- CuAs (No. 194): r2SCAN meta-GGA ρ 7.28 g/cm3, energy above the convex hull of competing phases 62 meV per atom, atomization energy per atom 3.33 eV atom⁻¹, density of states at the Fermi level 0.42 per eV per atom
- K2TeSe3 (P21/c): r2SCAN+rVV10 ρ 3.55 g/cm3, energy above the convex hull of competing phases 8 meV per atom, atomization energy per atom 2.91 eV atom⁻¹
- Ag16Cd7FeSi8O32 (C2): r2SCAN meta-GGA ρ 6.44 g/cm3, energy above the convex hull of competing phases 76 meV per atom, atomization energy per atom 4.39 eV atom⁻¹
- Ca<sub>2</sub>GaSnN (No. 11): r2SCAN meta-GGA ρ 4.38 g/cm3, energy above the convex hull of competing phases 80 meV per atom, atomization energy per atom 3.75 eV atom⁻¹, density of states at the Fermi level 0.21 per eV per atom
- Cd<sub>4</sub>MnSeS<sub>4</sub> (No. 82): r2SCAN+rVV10 ρ 4.76 g/cm3, energy above the convex hull of competing phases 13 meV per atom, atomization energy per atom 3.19 eV atom⁻¹
- Sc<sub>2</sub>SnSb (No. 63): r2SCAN meta-GGA ρ 5.56 g/cm3, energy above the convex hull of competing phases 23 meV per atom, atomization energy per atom 4.35 eV atom⁻¹, density of states at the Fermi level 0.38 per eV per atom
- MgCoGa (No. 74): r2SCAN meta-GGA ρ 5.79 g/cm3, energy above the convex hull of competing phases -18 meV per atom, atomization energy per atom 3.29 eV atom⁻¹, density of states at the Fermi level 0.38 per eV per atom
- Sc5Se4S (R-3m): r2SCAN+rVV10 ρ 4.85 g/cm3, energy above the convex hull of competing phases 45 meV per atom, atomization energy per atom 5.39 eV atom⁻¹, density of states at the Fermi level 0.61 per eV per atom
- BaMg<sub>2</sub>O<sub>3</sub> (No. 12): r2SCAN meta-GGA ρ 4.04 g/cm3, energy above the convex hull of competing phases 163 meV per atom, atomization energy per atom 5.07 eV atom⁻¹
- BeHfTe (No. 194): r2SCAN+rVV10 ρ 8.34 g/cm3, energy above the convex hull of competing phases 170 meV per atom, atomization energy per atom 4.85 eV atom⁻¹, density of states at the Fermi level 0.35 per eV per atom
- AgTa2Te4 (Pm): r2SCAN+rVV10 ρ 9.06 g/cm3, energy above the convex hull of competing phases 24 meV per atom, atomization energy per atom 4.61 eV atom⁻¹, density of states at the Fermi level 0.39 per eV per atom
- low-temperature Li<sub>3</sub>AsO<sub>4</sub>: r2SCAN meta-GGA ρ 3.20 g/cm3, energy above the convex hull of competing phases -146 meV per atom, atomization energy per atom 4.46 eV atom⁻¹; vs measured: density = 3.07 g/cm³ (orthorhombic, 288 K)